DFT results

Task: estimate the HSE06 ΔSCF on r2SCAN+rVV10 geometries result for an O atom (bonded to Mo, and to Ga of the surface) of intact adsorbed MoO2Cl2 on bare amorphous InGaZnO4 (coverage 0.86 per nm²) (remark: not checked against measurements; one small patch, and a learned potential made the glass; partly dissociated, with a bond stretched by over 18%; at best metastable, as a reacted form is lower; less sure, as electrons probably drifted into a level that the hole pulls down).
Answer: chemical shift ΔE_b of the oxygen 1s binding energy relative to oxygen bonded to molybdenum in MoO2Cl2 vapour -1.14 eV

Q: What does HSE06 ΔSCF give for an O atom (bonded to 2 Si at 1.61 to 1.62 Å with an angle of 153°; 2.5 Å from the defect's centre; 4.9 Å into the amorphous SiO2 from the interface) at an O vacancy (charge 0; 5.5 Å into the amorphous SiO2 from the interface) in a stack of Si0.75Ge0.25(110)/SiO2 heterostructure with the Si0.75Ge0.25 epitaxially strained to Si (remark: atoms' shifts narrowly missed their lab check; one small model of the interface)?
A: The defect-induced shift in the O 1s binding energy of the same atom is -0.12 eV.